{"compound": "Fe2P2O7", "system": "(010) film, about 12 Å thick, with Co for the outermost Fe", "method": "DFT-HSE06", "calculated band gap [eV]": 2.34}
{"compound": "In3Pt2Y2", "space_group": "C2/m, no. 12", "method": "HISS+SOC", "calculated band gap [eV]": 0.00}
{"compound": "AgScAs2", "space_group": "P4/nmm, no. 129", "method": "HSEsol", "calculated band gap [eV]": 0.00}
{"compound": "PdIrBaO6(11-20) surface", "space_group": "P312, no. 149", "system": "7.8 Å thick film", "method": "HSE12s", "remark": "doubtful: the run may have ended in a false, metastable or unconverged electronic or spin state", "calculated band gap [eV]": 1.14}
{"compound": "Cs2YbBrCl3", "space_group": "Immm", "method": "DD-r2SCANH", "remark": "4f levels left out", "calculated band gap [eV]": 7.97}
{"compound": "Al2B2P3Sb", "space_group": "R3m", "system": "(11-20) surface, 3.7 Å film", "method": "DFT-HSE06", "calculated band gap [eV]": 1.31}
{"compound": "clinocervantite (antimony tetroxide)", "system": "(001) surface plane, 3.9 Å thick film", "method": "DFT (LDA)", "calculated band gap [eV]": 0.00, "lab value": "bulk SbO2 (phase not stated): optical gap = 2.95 eV (UV spectroscopy)"}
{"compound": "NiMoSrP2", "space_group": "I-4m2, no. 119", "method": "HISS", "calculated band gap [eV]": 0.00}